{"formula": "ordered Mg₀.₂₅Zn₀.₇₅S₀.₂₅Se₀.₇₅ (0 1 0) surface", "sg": "Cm", "case": "4.0 Å thick layer", "xc": "DFT-r2SCAN", "EA [eV]": 2.99}
{"formula": "ordered In₀.₅Ga₀.₅P₀.₅Sb₀.₅ (11-20) surface", "sg": "P3m1", "case": "8.4 Å thick layer", "xc": "DFT-r2SCAN", "EA [eV]": 3.86}
{"formula": "TiS₃", "sg": "Cmcm", "case": "2D slab, N = 3 layers", "xc": "vdW-DF-cx", "EA [eV]": 5.20}
{"formula": "Cd₂BeSeTe₂ (1 0 0) surface", "sg": "I-4m2", "case": "4.2 Å thick layer", "xc": "DFT-PBEsol", "EA [eV]": 3.46}
{"formula": "ordered ScSBr₀.₅I₀.₅", "case": "2D slab", "xc": "DFT-r2SCAN", "remark": "doubtful", "EA [eV]": 4.34}
{"formula": "CdPbBr₂I₂", "sg": "C2/m", "case": "2D slab, N = 2 layers", "xc": "PBEsol+D3(BJ)", "EA [eV]": 3.62}
{"formula": "BiCuCa", "case": "(110) thin film, ~9 Å thick, outermost Ca replaced by Sr", "xc": "DFT-r2SCAN", "EA [eV]": 2.61}
{"formula": "ZnNiY₂O₆ (11-20) surface", "sg": "R-3", "case": "5.4 Å thick layer", "xc": "vdW-DF2", "EA [eV]": 6.03}
{"formula": "ordered Ba₀.₂Sr₀.₈O (0 1 0) surface", "sg": "C2/m", "case": "3.7 Å thick layer", "xc": "DFT-PBEsol", "EA [eV]": 1.24}
{"formula": "Cs₂Se", "case": "(010) thin film, ~10 Å thick, outermost Cs replaced by K", "xc": "DFT-HSE06", "EA [eV]": 1.18}
{"formula": "RhSrO₆I (11-20) surface", "sg": "P312", "case": "5.2 Å thick layer", "xc": "BEEF-vdW", "EA [eV]": 4.91}
{"formula": "In₃NP₂ (1 1 0) surface", "sg": "Cmc2₁", "case": "7.7 Å thick layer", "xc": "DFT-PBEsol", "EA [eV]": 4.28}
{"formula": "Pb₂SrF₆ (0 0 1) surface", "sg": "Immm", "case": "6.2 Å thick layer", "xc": "HLE16", "EA [eV]": 2.09}
{"formula": "Ga₂GeO₅ (0 1 0) surface", "sg": "Cmcm", "case": "9.8 Å thick layer", "xc": "DFT-r2SCAN", "EA [eV]": 5.26}
{"formula": "Cd2Zn3S5", "sg": "Cm", "case": "(010) surface, 3.9 Å film", "xc": "DFT-r2SCAN", "EA [eV]": 3.40}
{"formula": "ordered In₀.₅Ga₀.₅N", "case": "(100) thin film, thickness ≈ 8 Å, indexed as {11-20} in the underlying hexagonal cell, Al substituted for the outermost In", "xc": "HISS", "EA [eV]": 3.82}